Computed values

Task: estimate the r2SCAN+D3 result for (PBr3)(P4O9) (R3m, No. 160).
Answer: formation enthalpy -1.62 eV/atom